DFT results

crystal  symmetry  theory  remark  enthalpy of formation [eV/atom]
Cl1 Li4 N1  R-3m  PET-MAD-S 1.6 (machine-learned potential)  -  -1.03
HfMoFe4  P63mc  DFT (PBEsol)  doubtful  -0.17